First-principles data

compound  symmetry  system  method  remark  result
ScIn2AlGa2N6  Cm  -  PET-OMat-S (machine-learned potential)  -  formation energy -0.63 eV atom⁻¹
ordered Sn<sub>0.5</sub>Ge<sub>0.5</sub>O<sub>2</sub>  #65  -  HSE06@PBE  -  calculated E<sub>gap</sub> 2.76 eV
ordered Sn<sub>0.125</sub>Si<sub>0.875</sub>C  #160  N incorporated on the C sublattice (site 7 of 8), 12.5% N doping  PBEsol  doubtful  M<sub>tot</sub> per cell 0.341 μ_B; largest single-site spin moment (m<sub>max</sub>) 0.074 μ_B
TiSi<sub>2</sub>  -  (001) slab, thickness: approx. 8 Å  LDA  -  vacuum work function 3.98 eV
PtNi  #187  (11-20) surface, slab thickness = 8.0 Å  PBEsol  -  DOS within ~0.2 eV of E<sub>F</sub> 1.559 states/eV per atom; degree of spin polarisation around E<sub>F</sub> -58.80 %; largest single-site spin moment (m<sub>max</sub>) 0.867 μ_B
Mg<sub>6</sub>SeS<sub>5</sub>  #157  -  PBEsol  -  compression modulus 56 GPa
V<sub>2</sub>In<sub>2</sub>O<sub>3</sub>S<sub>3</sub>  #5  -  PBEsol  -  DOS within ~0.4 eV of E<sub>F</sub> 0.410 states/eV per atom; degree of spin polarisation around E<sub>F</sub> 77.72 %; largest single-site spin moment (m<sub>max</sub>) 1.750 μ_B
ordered Zr<sub>0.5</sub>Ti<sub>0.5</sub>Si  #26  (010) surface, slab thickness = 5.2 Å  PBE  -  DOS within ~0.2 eV of E<sub>F</sub> 1.214 states/eV per atom
ordered AlP<sub>0.5</sub>As<sub>0.5</sub>  #160  -  PBE  -  V/N 22.2 Å³/atom
Ta<sub>2</sub>LiKO<sub>6</sub>  #5  -  PBEsol  -  lattice parameter along the a axis 5.269 Å; cell length b 9.539 Å; lattice constant c 5.482 Å
Al<sub>7</sub>P<sub>3</sub>As<sub>2</sub>Sb<sub>2</sub>  #160  -  PBEsol0  -  calculated widest DOS gap near the Fermi level E<sub>F</sub> 1.586 eV; calculated HOMO-LUMO gap 1.586 eV
Ni2GeSi  Pmc21  (010) surface, 5.7 Å film  PBEsol  -  vacuum work function 4.45 eV
Ru<sub>9</sub>Nb<sub>2</sub>Ta  #164  -  SevenNet-0 (machine-learned potential)  -  formation energy -0.15 eV atom⁻¹
VScSi<sub>4</sub>  #22  (110) surface, slab thickness = 6.2 Å  PBEsol  -  DOS within ~0.2 eV of E<sub>F</sub> 0.706 states/eV per atom
GaInSSe  #160  2D sheet, thickness 1 layer  PBE0@PBE  -  calculated E<sub>g</sub>^dir 2.849 eV
Hf<sub>2</sub>CSi  #31  (100) surface, slab thickness = 8.0 Å  PBE  -  vacuum work function 4.01 eV
BiLi  #123  (110) surface, slab thickness = 9.4 Å  LDA  doubtful  DOS within ~0.2 eV of E<sub>F</sub> 0.464 states/eV per atom
Cd<sub>2</sub>P<sub>3</sub>Cl  #15  (001) surface, slab thickness = 15.1 Å  PBEsol  -  vacuum work function 5.09 eV
Si3Ge2Sn  P3m1  Al substituting for Si (next to 3 Si and 1 Sn), 1 in 12  PET-OMAD-S (machine-learned potential)  -  energy of substitution 0.07 eV
ordered In<sub>0.8</sub>Ga<sub>0.2</sub>As  #8  neutral missing As atom (next to 1 Ga and 3 In), supercell of 30 atoms  PBE  doubtful  M<sub>tot</sub> per cell 0.304 μ_B; largest single-site spin moment (m<sub>max</sub>) 0.032 μ_B
chalcopyrite CdGeAs<sub>2</sub>  -  (110) surface, slab thickness = 4.3 Å  PW91  doubtful: it includes the strain energy of another functional's geometry  surface formation energy 0.45 J/m²
ordered Hf<sub>0.125</sub>Zr<sub>0.875</sub>N  #12  C incorporated on the N sublattice (site 3 of 3), 12.5% C doping  PBEsol  -  DOS within ~0.4 eV of E<sub>F</sub> 0.304 states/eV per atom
ZnSiN<sub>2</sub>  #8  Au incorporated on the Zn sublattice, with 25% gold and +3% equibiaxial strain parallel to (11-20) in the ordered crystal's frame  PBE  doubtful: the moment doesn't fit the electron count, so bands are partly filled on this k-mesh  M<sub>tot</sub> per cell 0.880 μ_B; largest single-site spin moment (m<sub>max</sub>) 0.164 μ_B
ordered W<sub>0.75</sub>Mo<sub>0.25</sub>S<sub>2</sub>  #25  As incorporated on the S sublattice (site 1 of 4), substitution level 1/16  r2SCAN+D3(BJ)  -  energy of substitution 2.19 eV